Simulation summary

[DFT-r2SCAN] bixbyite In2O3(111) fluorinated with 3.4 bridging F per nm², recoil ejection of O from the surface, 1.78 nm² slab at 0 K, O launched along the outward normal from 1.83 Å below the top atom, 4 bonds to substrate In: ⟨d(O-In)⟩ to the surface before the kick = 2.24 angstrom, initial Bader charge of the O recoil atom = -1.26 e, avg. Bader charge (bonded In neighbors, pre-kick) = 1.91 e